Relaxed structures from a DFT study of these cases:
- a C dangling bond (backed by three Si) with As in place of the C near the interface of SiO2 on the polar faces of 4H-SiC
- a C dangling bond (backed by three Si) near the interface of SiO2 on the polar faces of 4H-SiC

They can include metastable forms and reference structures, such as a clean host or a free molecule. Learned potentials proposed many of the starting structures, and made any amorphous part.

A periodic cell (AsC90H7O63Si120, charge +1, net moment 1 μB), relaxed in HSE06:
281
Lattice="11.0972 0 0 -0.4268 11.089 0 -0.8096 0.6209 25.9901" pbc="T T T"
As 0.202 8.228 0.115
C 4.062 4.645 0.5
C 3.228 7.629 0.615
C 7.963 1.058 0.738
C 4.943 1.652 0.651
C 0.992 5.278 0.69
C 6.172 6.865 0.7
C 8.242 9.046 0.704
C 10.853 0.143 0.773
C 1.889 2.398 0.764
C 10.001 3.066 0.797
C 7.016 3.887 0.785
C 9.144 6.019 0.807
C 5.302 9.834 0.79
C 2.355 10.619 0.762
Si 3.634 2.913 1.239
Si 2.774 5.87 1.175
Si 5.734 5.138 1.298
Si 4.911 8.096 1.34
Si 2.027 8.881 1.347
Si 7.014 10.351 1.29
Si 1.466 0.679 1.399
Si 6.588 2.184 1.367
Si 0.588 3.558 1.41
Si 8.7 4.297 1.42
Si 7.845 7.328 1.363
Si 9.891 9.576 1.413
Si 4.054 11.081 1.376
Si 9.619 1.387 1.519
Si -0.294 6.471 1.488
C 2.75 5.852 3.117
C 6.593 2.158 3.246
C 3.62 2.908 3.163
C 5.726 5.12 3.195
C 7.877 7.325 3.236
C 4.884 8.081 3.218
C 1.909 8.816 3.219
C 7.035 10.323 3.199
C 4.039 11.048 3.249
C 1.47 0.68 3.266
C 9.601 1.397 3.344
C 0.616 3.618 3.27
C 8.728 4.358 3.278
C -0.227 6.573 3.302
C 10 9.526 3.264
Si 2.345 4.134 3.827
Si 4.45 6.35 3.829
Si 1.504 7.081 3.847
Si 6.592 8.581 3.848
Si 6.17 0.439 3.88
Si 3.189 1.19 3.868
Si 0.21 1.9 3.937
Si 8.29 2.636 3.912
Si 5.308 3.396 3.853
Si 10.434 4.836 3.917
Si 7.43 5.6 3.867
Si 9.572 7.81 3.902
Si 3.618 9.319 3.874
Si 0.625 10.038 3.882
Si 8.719 10.763 3.919
C 5.312 3.387 5.745
C 2.343 4.133 5.73
C 7.44 5.602 5.749
C 4.452 6.35 5.725
C 1.493 7.081 5.736
C 6.591 8.572 5.737
C 6.171 0.422 5.76
C 3.185 1.18 5.761
C 0.201 1.903 5.799
C 8.295 2.636 5.78
C 10.441 4.853 5.779
C 9.584 7.813 5.77
C 3.608 9.31 5.758
C 0.623 10.034 5.768
C 8.724 10.76 5.785
Si 1.484 0.674 6.41
Si 9.579 1.401 6.398
Si 6.583 2.143 6.389
Si 3.613 2.9 6.394
Si 0.643 3.634 6.391
Si 8.724 4.366 6.385
Si 5.727 5.117 6.367
Si 2.763 5.851 6.385
Si -0.214 6.585 6.377
Si 7.863 7.333 6.371
Si 4.885 8.072 6.377
Si 1.908 8.804 6.392
Si 10.013 9.537 6.407
Si 7.014 10.283 6.408
Si 4.037 11.033 6.399
C 5.725 5.118 8.242
C -0.21 6.588 8.244
C 7.862 7.339 8.237
C 1.48 0.675 8.291
C 9.577 1.396 8.26
C 6.58 2.132 8.262
C 3.614 2.892 8.284
C 0.646 3.634 8.259
C 8.731 4.363 8.252
C 2.759 5.848 8.275
C 4.887 8.07 8.263
C 1.908 8.802 8.275
C 10.013 9.541 8.281
C 7.015 10.286 8.289
C 4.035 11.027 8.286
Si 6.99 3.864 8.841
Si 9.164 6.121 8.829
Si 7.874 0.924 8.924
Si 4.882 1.658 8.947
Si 1.911 2.406 8.93
Si 10.041 3.111 8.855
Si 4.033 4.614 8.921
Si 1.054 5.352 8.915
Si 6.164 6.837 8.893
Si 3.189 7.571 8.919
Si 0.2 8.306 8.905
Si 8.297 9.052 8.909
Si 5.309 9.789 8.927
Si 2.333 10.528 8.919
Si -0.663 11.272 8.914
C 10.053 3.097 10.708
C 6.982 3.852 10.685
C 9.163 6.125 10.67
C 7.878 0.927 10.825
C 1.908 2.414 10.827
C 4.038 4.614 10.82
C 1.052 5.346 10.817
C 6.166 6.835 10.782
C 3.194 7.572 10.817
C 0.195 8.299 10.788
C 8.296 9.049 10.795
C 5.309 9.788 10.824
C 2.328 10.528 10.801
C -0.668 11.278 10.797
C 4.879 1.655 10.867
Si 8.732 4.358 11.094
Si 1.472 0.679 11.409
Si 5.771 5.097 11.39
Si -0.257 6.564 11.399
Si 7.883 7.302 11.39
Si 1.898 8.803 11.42
Si 10.014 9.546 11.397
Si 7.021 10.283 11.443
Si 9.587 1.429 11.459
Si 6.605 2.168 11.454
Si 3.601 2.905 11.503
Si 0.604 3.625 11.459
Si 2.765 5.847 11.455
Si 4.902 8.064 11.467
Si 4.022 11.002 11.483
C 8.739 4.339 12.814
C 1.476 0.68 13.261
C 5.818 5.083 13.265
C -0.285 6.533 13.294
C 7.901 7.27 13.279
C 1.879 8.797 13.289
C 10.017 9.559 13.261
C 7.021 10.281 13.326
C 9.582 1.454 13.428
C 6.621 2.179 13.38
C 0.563 3.628 13.405
C 2.784 5.861 13.354
C 4.92 8.056 13.402
C 4.019 10.981 13.4
C 3.582 2.924 13.458
Si 10.193 4.794 13.844
Si 7.639 5.437 13.791
Si 9.597 7.815 13.844
Si 8.356 2.883 13.874
Si 4.556 6.299 13.921
Si 1.421 7.073 13.893
Si 0.618 10.047 13.88
Si 8.73 10.775 13.931
Si 6.17 0.43 13.964
Si 3.161 1.149 13.96
Si 0.225 1.875 13.991
Si 5.349 3.417 13.959
Si 2.245 4.198 14.039
Si 6.665 8.527 13.96
Si 3.556 9.215 14.033
C 8.72 4.409 15.13
H 1.26 7.144 15.339
O 4.792 6.161 15.547
O 9.541 7.942 15.472
O 0.67 10.214 15.522
O 6.063 0.436 15.578
O 2.951 1.028 15.588
O 0.427 1.658 15.648
O 5.512 3.63 15.587
O 6.994 8.559 15.587
O 3.326 8.934 15.647
O 8.736 10.508 15.559
O 1.986 4.485 15.651
Si 8.489 8.998 16.125
Si 1.527 0.543 16.213
H 8.703 4.449 16.215
Si 5.18 4.913 16.516
Si 6.217 0.741 17.142
H 10.398 1.764 17.083
Si 2.393 5.133 17.088
O 2.437 6.747 17.082
Si 3.073 8.241 17.107
O 7.447 1.767 17.32
O 3.872 4.567 17.396
O 4.884 1.455 17.736
O 6.261 5.274 17.654
O 8.751 8.933 17.692
O 4.528 8.182 17.794
O 1.215 11.489 17.812
O 10.016 1.541 17.941
O 6.062 10.4 17.861
O 2.074 9.092 18.053
O 1.498 4.583 18.318
Si 8.604 2.145 18.378
O 8.705 3.766 18.515
Si 5.572 9.064 18.637
O 8.938 6.465 18.712
Si 8.385 7.973 18.934
Si 1.47 10.313 18.923
O 6.776 8.069 19.047
Si 4.541 2.211 19.129
Si 5.861 5.034 19.246
O 2.976 2.586 19.253
O 5.46 3.483 19.412
Si 8.678 5.06 19.487
Si 1.874 3.691 19.629
O 0.063 10.009 19.646
H 4.816 5.935 19.719
O 8.176 1.438 19.772
O 4.858 9.552 19.988
O 7.204 5.218 20.133
O 2.499 10.653 20.148
O 0.516 2.997 20.173
O 4.949 1.16 20.278
O 9.054 8.57 20.266
O 9.763 4.833 20.659
Si 4.045 10.762 20.652
Si 10.094 9.671 20.806
O 2.438 4.621 20.864
Si 8.675 1.139 21.267
Si -0.524 3.576 21.281
O 9.246 10.951 21.316
O 9.543 2.431 21.737
O 1.044 6.654 21.732
O -0.217 9.002 22.065
O 7.349 0.913 22.199
Si 1.653 5.209 22.153
O 4.493 10.684 22.211
O 0.409 4.19 22.482
Si 0.232 7.621 22.737
Si 5.609 11.525 23.037
O 10.001 6.807 23.246
O 2.534 5.459 23.494
O 5.234 1.578 23.826
O 1.26 7.873 23.975
O 8.835 4.459 24.101
O 9.765 2.073 24.343
O 4.18 3.722 24.255
O 5.07 6.028 24.309
O 3.997 8.261 24.271
O 6.722 8.256 24.305
O 2.363 10.138 24.345
O 8.668 10.462 24.332
O 6.121 10.648 24.29
O 0.004 11.317 24.344
O 2.643 1.62 24.372
Si 9.58 5.87 24.472
Si 3.688 5.185 24.594
Si 4.104 2.221 24.749
Si 2.486 8.584 24.739
Si 5.346 7.538 24.819
Si 7.299 9.713 24.826
Si 1.509 11.364 24.902
Si 9.629 11.669 24.889
Si 8.781 3.137 25.059
O -0.102 5.674 25.316
O 7.441 2.151 25.356
O 8.495 6.674 25.382
H 0.989 3.03 25.66
H 6.247 4.494 25.682
H 4.473 10.469 25.687

A periodic cell (AsC90H7O63Si120), relaxed in HSE06:
281
Lattice="11.0972 0 0 -0.4268 11.089 0 -0.8096 0.6209 25.9901" pbc="T T T"
As 0.176 8.256 0.138
C 4.065 4.642 0.508
C 3.233 7.617 0.629
C 7.959 1.066 0.748
C 4.946 1.65 0.656
C 0.992 5.253 0.746
C 6.18 6.869 0.708
C 8.223 9.066 0.71
C 10.837 0.174 0.784
C 1.894 2.374 0.771
C 10.003 3.08 0.805
C 7.024 3.895 0.795
C 9.15 6.039 0.827
C 5.293 9.835 0.8
C 2.347 10.605 0.772
Si 3.632 2.906 1.238
Si 2.764 5.854 1.18
Si 5.739 5.141 1.299
Si 4.91 8.09 1.34
Si 2.013 8.854 1.337
Si 7.009 10.353 1.29
Si 1.462 0.669 1.396
Si 6.594 2.189 1.367
Si 0.613 3.556 1.4
Si 8.716 4.316 1.421
Si 7.861 7.336 1.359
Si 9.902 9.582 1.378
Si 4.045 11.074 1.377
Si 9.623 1.403 1.515
Si -0.246 6.472 1.459
C 2.756 5.848 3.129
C 3.623 2.906 3.167
C 5.729 5.121 3.201
C 7.878 7.33 3.24
C 4.886 8.08 3.224
C 1.913 8.812 3.223
C 7.032 10.326 3.205
C 1.47 0.675 3.271
C 9.6 1.401 3.348
C 6.594 2.16 3.251
C 0.621 3.611 3.275
C 8.732 4.36 3.286
C -0.223 6.574 3.298
C 9.998 9.531 3.255
C 4.038 11.048 3.254
Si 5.31 3.397 3.85
Si 2.344 4.131 3.826
Si 4.452 6.349 3.828
Si 1.502 7.078 3.843
Si 6.595 8.582 3.844
Si 6.171 0.44 3.876
Si 3.187 1.188 3.864
Si 0.211 1.899 3.932
Si 8.294 2.639 3.909
Si 10.444 4.841 3.906
Si 7.437 5.604 3.862
Si 9.582 7.813 3.885
Si 3.615 9.316 3.869
Si 0.622 10.032 3.872
Si 8.724 10.763 3.906
C 5.313 3.388 5.748
C 2.345 4.131 5.735
C 4.455 6.35 5.73
C 1.496 7.08 5.74
C 6.592 8.573 5.74
C 6.171 0.424 5.763
C 3.185 1.18 5.764
C 0.202 1.901 5.802
C 8.296 2.637 5.783
C 10.444 4.853 5.778
C 7.442 5.603 5.751
C 9.587 7.814 5.767
C 3.61 9.31 5.761
C 0.624 10.032 5.768
C 8.726 10.76 5.784
Si 1.484 0.672 6.404
Si 9.58 1.4 6.392
Si 6.585 2.144 6.385
Si 3.614 2.899 6.39
Si 0.643 3.633 6.385
Si 8.727 4.367 6.378
Si 5.73 5.118 6.363
Si 2.764 5.85 6.381
Si -0.213 6.585 6.369
Si 7.867 7.335 6.363
Si 4.887 8.073 6.372
Si 1.909 8.803 6.386
Si 10.014 9.536 6.398
Si 7.016 10.284 6.401
Si 4.038 11.032 6.394
C 5.727 5.118 8.244
C -0.209 6.588 8.243
C 7.865 7.339 8.237
C 1.481 0.674 8.291
C 9.578 1.395 8.26
C 6.581 2.132 8.264
C 3.615 2.891 8.286
C 0.647 3.633 8.259
C 8.732 4.363 8.252
C 2.761 5.848 8.277
C 4.888 8.07 8.265
C 1.909 8.802 8.276
C 10.014 9.54 8.28
C 7.016 10.286 8.289
C 4.036 11.026 8.288
Si 10.042 3.11 8.85
Si 6.992 3.864 8.837
Si 9.165 6.121 8.824
Si 7.876 0.923 8.918
Si 4.883 1.657 8.942
Si 1.912 2.405 8.925
Si 4.035 4.614 8.917
Si 1.055 5.352 8.91
Si 6.166 6.837 8.888
Si 3.191 7.571 8.914
Si 0.2 8.306 8.899
Si 8.299 9.052 8.903
Si 5.31 9.789 8.922
Si 2.334 10.527 8.915
Si -0.662 11.271 8.908
C 10.054 3.096 10.708
C 6.984 3.851 10.685
C 9.165 6.125 10.67
C 7.879 0.926 10.825
C 1.909 2.413 10.827
C 4.039 4.613 10.821
C 1.054 5.346 10.816
C 6.167 6.834 10.782
C 3.195 7.571 10.818
C 0.196 8.298 10.787
C 8.297 9.049 10.794
C 5.31 9.788 10.824
C 2.329 10.527 10.801
C -0.667 11.277 10.797
C 4.881 1.654 10.867
Si 8.734 4.358 11.09
Si 1.473 0.678 11.405
Si 5.773 5.096 11.386
Si -0.256 6.564 11.394
Si 7.884 7.302 11.385
Si 1.899 8.802 11.416
Si 10.015 9.545 11.393
Si 7.022 10.283 11.438
Si 9.588 1.428 11.454
Si 6.606 2.168 11.45
Si 3.602 2.905 11.499
Si 0.605 3.624 11.454
Si 2.766 5.847 11.451
Si 4.903 8.063 11.462
Si 4.023 11.001 11.479
C 8.74 4.339 12.812
C 1.477 0.679 13.26
C 5.819 5.083 13.264
C -0.284 6.532 13.292
C 7.902 7.269 13.278
C 1.879 8.797 13.288
C 10.017 9.558 13.26
C 7.021 10.28 13.325
C 9.583 1.452 13.428
C 6.622 2.179 13.38
C 0.564 3.627 13.404
C 2.785 5.86 13.353
C 4.92 8.056 13.401
C 4.02 10.981 13.4
C 3.583 2.923 13.458
Si 10.194 4.793 13.84
Si 7.64 5.437 13.787
Si 9.597 7.814 13.84
Si 8.357 2.882 13.871
Si 4.556 6.299 13.917
Si 1.422 7.072 13.89
Si 0.619 10.046 13.877
Si 8.73 10.773 13.928
Si 6.17 0.429 13.962
Si 3.161 1.148 13.958
Si 0.225 1.874 13.988
Si 5.349 3.416 13.957
Si 2.246 4.198 14.036
Si 6.666 8.526 13.956
Si 3.556 9.215 14.03
C 8.721 4.408 15.128
H 1.262 7.144 15.337
O 4.792 6.161 15.545
O 9.542 7.94 15.47
O 0.668 10.213 15.52
O 6.065 0.436 15.577
O 2.949 1.026 15.587
O 0.426 1.657 15.646
O 5.513 3.631 15.586
O 1.986 4.486 15.65
O 6.994 8.557 15.585
O 3.327 8.935 15.646
O 8.737 10.505 15.557
Si 8.489 8.995 16.123
Si 1.525 0.541 16.212
H 8.704 4.448 16.213
Si 5.18 4.913 16.514
Si 6.214 0.742 17.141
H 10.39 1.765 17.079
Si 2.393 5.133 17.087
O 2.438 6.747 17.081
Si 3.073 8.241 17.106
O 7.445 1.766 17.321
O 3.871 4.567 17.393
O 4.879 1.458 17.728
O 6.26 5.276 17.651
O 8.749 8.928 17.69
O 4.527 8.183 17.793
O 1.212 11.485 17.811
O 10.012 1.54 17.938
O 6.057 10.4 17.861
O 2.074 9.092 18.051
O 1.498 4.585 18.316
Si 8.602 2.142 18.383
O 8.701 3.763 18.516
Si 5.569 9.065 18.64
O 8.933 6.46 18.711
Si 8.384 7.971 18.936
Si 1.466 10.311 18.926
O 6.774 8.071 19.046
Si 4.536 2.211 19.124
O 2.973 2.591 19.249
Si 5.861 5.032 19.244
O 5.46 3.481 19.403
Si 8.679 5.056 19.492
Si 1.872 3.696 19.634
O 0.061 10.002 19.647
H 4.814 5.933 19.716
O 8.174 1.432 19.772
O 4.852 9.553 19.988
O 7.202 5.216 20.132
O 2.498 10.655 20.145
O 0.513 2.998 20.168
O 4.948 1.158 20.266
O 9.056 8.565 20.264
O 9.764 4.828 20.658
Si 4.043 10.764 20.657
Si -1 9.663 20.816
O 2.435 4.628 20.862
Si 8.671 1.133 21.273
Si -0.522 3.573 21.287
O 9.243 10.945 21.308
O 9.543 2.426 21.727
O 1.031 6.649 21.737
O -0.215 8.993 22.067
O 7.341 0.907 22.191
Si 1.653 5.212 22.163
O 4.489 10.69 22.211
O 0.418 4.179 22.479
Si 0.226 7.613 22.759
Si 5.604 11.531 23.048
O 9.993 6.805 23.254
O 2.542 5.459 23.492
O 5.23 1.597 23.811
O 1.269 7.862 23.975
O 8.84 4.466 24.1
O 9.761 2.086 24.341
O 4.168 3.722 24.258
O 5.066 6.032 24.313
O 3.993 8.264 24.281
O 6.712 8.274 24.301
O 2.345 10.129 24.349
O 8.642 10.498 24.327
O 6.103 10.655 24.297
O -0.003 11.34 24.347
O 2.65 1.604 24.377
Si 9.582 5.88 24.504
Si 3.687 5.188 24.608
Si 4.103 2.221 24.757
Si 5.347 7.544 24.83
Si 2.48 8.577 24.76
Si 7.291 9.728 24.84
Si 10.048 0.596 24.905
Si 1.498 11.357 24.917
Si 8.785 3.151 25.069
O -0.106 5.681 25.328
O 7.443 2.159 25.362
O 8.463 6.661 25.387
H 0.994 3.007 25.668
H 6.256 4.503 25.691
H 4.464 10.468 25.698

A periodic cell (AsC90H7O63Si120, charge +2), relaxed in HSE06:
281
Lattice="11.0972 0 0 -0.4268 11.089 0 -0.8096 0.6209 25.9901" pbc="T T T"
As 0.194 8.239 0.11
C 4.06 4.646 0.502
C 3.218 7.626 0.613
C 7.963 1.063 0.733
C 4.943 1.653 0.652
C 0.985 5.267 0.7
C 6.17 6.867 0.7
C 8.246 9.049 0.703
C 10.85 0.152 0.772
C 1.89 2.394 0.764
C 10 3.069 0.796
C 7.016 3.889 0.786
C 9.147 6.021 0.803
C 5.3 9.835 0.789
C 2.353 10.618 0.762
Si 3.631 2.915 1.237
Si 2.764 5.868 1.174
Si 5.729 5.141 1.297
Si 4.904 8.099 1.339
Si 2.019 8.885 1.347
Si 7.011 10.359 1.287
Si 1.464 0.683 1.397
Si 6.583 2.188 1.367
Si 0.592 3.561 1.405
Si 8.7 4.302 1.418
Si 7.843 7.335 1.362
Si 9.892 9.591 1.412
Si 4.05 11.085 1.375
Si 9.617 1.397 1.519
Si -0.281 6.486 1.476
C 2.749 5.853 3.12
C 6.595 2.158 3.247
C 3.621 2.908 3.164
C 5.726 5.12 3.197
C 7.877 7.326 3.236
C 4.882 8.081 3.218
C 1.909 8.818 3.221
C 7.035 10.324 3.197
C 4.039 11.049 3.25
C 1.47 0.681 3.268
C 9.601 1.399 3.346
C 0.616 3.617 3.271
C 8.729 4.361 3.279
C -0.226 6.576 3.299
C 10.001 9.529 3.264
Si 2.343 4.136 3.827
Si 4.448 6.35 3.828
Si 1.503 7.083 3.847
Si 6.59 8.583 3.847
Si 6.168 0.442 3.88
Si 3.188 1.193 3.867
Si 0.21 1.903 3.937
Si 8.29 2.64 3.912
Si 5.306 3.398 3.852
Si 10.436 4.84 3.913
Si 7.43 5.602 3.866
Si 9.573 7.813 3.899
Si 3.616 9.321 3.874
Si 0.625 10.041 3.883
Si 8.717 10.768 3.919
C 5.313 3.387 5.746
C 2.344 4.133 5.733
C 4.453 6.35 5.726
C 1.494 7.082 5.738
C 6.591 8.573 5.737
C 6.171 0.423 5.762
C 3.186 1.18 5.763
C 0.202 1.904 5.802
C 8.296 2.637 5.781
C 10.442 4.855 5.778
C 7.441 5.603 5.75
C 9.585 7.815 5.77
C 3.609 9.311 5.76
C 0.623 10.036 5.771
C 8.725 10.761 5.787
Si 1.485 0.674 6.411
Si 9.581 1.403 6.399
Si 6.584 2.144 6.39
Si 3.614 2.9 6.394
Si 0.643 3.635 6.391
Si 8.726 4.368 6.384
Si 5.728 5.117 6.367
Si 2.763 5.851 6.385
Si -0.212 6.585 6.376
Si 7.865 7.333 6.37
Si 4.886 8.072 6.377
Si 1.909 8.803 6.393
Si 10.015 9.537 6.407
Si 7.015 10.283 6.408
Si 4.037 11.033 6.4
C 5.726 5.119 8.244
C -0.209 6.589 8.245
C 7.863 7.34 8.238
C 1.481 0.676 8.293
C 9.577 1.396 8.264
C 6.58 2.131 8.265
C 3.614 2.892 8.287
C 0.647 3.635 8.262
C 8.731 4.364 8.254
C 2.76 5.849 8.277
C 4.888 8.071 8.264
C 1.909 8.803 8.277
C 10.014 9.542 8.283
C 7.015 10.286 8.291
C 4.036 11.027 8.289
Si 6.991 3.863 8.843
Si 9.167 6.122 8.83
Si 7.876 0.923 8.928
Si 1.914 2.405 8.933
Si 10.043 3.111 8.859
Si 4.035 4.613 8.924
Si 1.057 5.352 8.918
Si 6.166 6.836 8.895
Si 3.192 7.57 8.922
Si 0.203 8.305 8.908
Si 8.3 9.051 8.911
Si 5.31 9.788 8.93
Si 2.335 10.526 8.922
Si -0.66 11.271 8.918
Si 4.883 1.656 8.95
C 10.056 3.095 10.716
C 6.982 3.851 10.687
C 9.164 6.126 10.672
C 7.879 0.927 10.829
C 1.909 2.415 10.831
C 4.039 4.614 10.823
C 1.054 5.347 10.82
C 6.167 6.835 10.784
C 3.195 7.572 10.82
C 0.195 8.299 10.791
C 8.297 9.049 10.798
C 5.31 9.788 10.827
C 2.329 10.528 10.803
C -0.667 11.279 10.801
C 4.88 1.654 10.87
Si 8.726 4.364 11.098
Si 1.471 0.682 11.417
Si 5.769 5.1 11.396
Si -0.258 6.566 11.406
Si 7.88 7.305 11.396
Si 1.896 8.805 11.428
Si 10.012 9.548 11.405
Si 9.585 1.43 11.471
Si 6.604 2.17 11.464
Si 3.6 2.908 11.513
Si 0.603 3.628 11.47
Si 2.764 5.85 11.464
Si 4.9 8.066 11.475
Si 7.019 10.285 11.451
Si 4.02 11.003 11.492
C 8.749 4.331 12.818
C 1.479 0.679 13.265
C 5.824 5.08 13.268
C -0.281 6.53 13.298
C 7.906 7.265 13.282
C 1.881 8.796 13.293
C 10.02 9.557 13.266
C 7.023 10.278 13.331
C 9.585 1.45 13.435
C 6.624 2.177 13.386
C 0.567 3.626 13.409
C 2.789 5.859 13.359
C 4.924 8.054 13.405
C 4.021 10.978 13.404
C 3.585 2.923 13.463
Si 7.64 5.436 13.801
Si 8.356 2.882 13.887
Si 10.196 4.794 13.855
Si 4.558 6.299 13.932
Si 1.422 7.074 13.904
Si 9.598 7.814 13.854
Si 0.619 10.048 13.891
Si 8.73 10.772 13.943
Si 6.169 0.428 13.977
Si 3.162 1.149 13.972
Si 0.227 1.874 14.004
Si 5.35 3.417 13.972
Si 6.667 8.526 13.97
Si 3.556 9.214 14.046
Si 2.246 4.2 14.053
C 8.719 4.41 15.136
H 1.26 7.144 15.35
O 9.542 7.94 15.478
O 0.67 10.217 15.528
O 6.06 0.433 15.585
O 2.952 1.026 15.594
O 5.519 3.633 15.593
O 4.801 6.159 15.551
O 6.998 8.554 15.592
O 8.738 10.504 15.566
O 0.432 1.66 15.654
O 1.979 4.488 15.656
O 3.324 8.929 15.652
Si 8.491 8.995 16.14
Si 1.529 0.543 16.227
H 8.7 4.452 16.221
Si 5.181 4.913 16.53
H 10.408 1.781 17.11
Si 2.389 5.131 17.1
O 2.437 6.745 17.083
Si 3.074 8.238 17.12
Si 6.221 0.736 17.154
O 7.455 1.759 17.315
O 3.867 4.562 17.394
O 4.889 1.451 17.745
O 6.26 5.275 17.665
O 8.752 8.929 17.703
O 4.53 8.179 17.796
O 1.218 11.489 17.822
O 6.068 10.391 17.862
O 10.017 1.535 17.956
O 2.073 9.093 18.057
O 1.495 4.578 18.325
Si 8.603 2.143 18.385
O 8.703 3.764 18.511
Si 5.574 9.059 18.645
O 8.938 6.46 18.712
Si 8.385 7.966 18.946
Si 1.467 10.31 18.934
Si 4.542 2.208 19.139
O 6.776 8.063 19.054
O 2.977 2.583 19.253
Si 5.864 5.031 19.261
O 5.462 3.48 19.416
Si 8.682 5.055 19.489
Si 1.874 3.684 19.637
O 0.057 10.007 19.646
H 4.816 5.931 19.732
O 8.165 1.437 19.775
O 4.854 9.551 19.99
O 7.21 5.213 20.142
O 0.519 2.987 20.18
O 2.495 10.648 20.159
O 4.946 1.157 20.288
O 9.055 8.561 20.275
O 9.77 4.827 20.656
Si 4.042 10.758 20.659
Si 10.091 9.67 20.81
O 2.437 4.617 20.869
Si 8.67 1.137 21.269
Si -0.524 3.57 21.284
O 9.239 10.948 21.316
O 9.539 2.428 21.738
O 1.042 6.653 21.733
O -0.214 9.007 22.068
O 7.347 0.909 22.204
Si 1.649 5.207 22.154
O 4.491 10.675 22.218
O 0.406 4.187 22.486
Si 0.229 7.621 22.733
Si 5.606 11.522 23.038
O 9.995 6.812 23.242
O 2.53 5.456 23.498
O 5.231 1.576 23.826
O 1.254 7.872 23.977
O 8.824 4.467 24.104
O 9.758 2.078 24.343
O 4.189 3.725 24.262
O 5.068 6.031 24.311
O 3.994 8.266 24.275
O 6.723 8.257 24.307
O 2.36 10.14 24.345
O 8.664 10.469 24.328
O 6.114 10.649 24.299
O 0.002 11.327 24.342
O 2.64 1.625 24.375
Si 9.58 5.875 24.468
Si 3.686 5.187 24.59
Si 4.104 2.222 24.745
Si 2.48 8.584 24.733
Si 5.344 7.541 24.814
Si 7.298 9.716 24.82
Si 1.506 11.368 24.898
Si 9.626 11.674 24.883
Si 8.777 3.143 25.055
O -0.11 5.679 25.318
O 7.435 2.155 25.359
O 8.496 6.68 25.385
H 0.99 3.027 25.661
H 6.244 4.496 25.683
H 4.472 10.469 25.687
